Computed values

compound	symmetry	method	result
Bi2InSbSe6	Pm	r²SCAN+D3(BJ)-ATM	harmonic average of the effective mass of holes over crystal directions 0.682 m₀; enthalpy of mixing ΔH_mix from the P21/m end members BiSbSe₃ and BiInSe₃ 7.366 meV atom⁻¹
monoclinic Mg₂PbGeP₂As₂	C2, monoclinic	r²SCAN	harmonic average of the effective mass of holes over crystal directions 0.230 m₀; highest Γ-point phonon frequency of the simulation cell 357.4 cm^-1; enthalpy of mixing ΔH_mix from the I212121 end members MgGePAs and MgPbPAs 3.920 meV atom⁻¹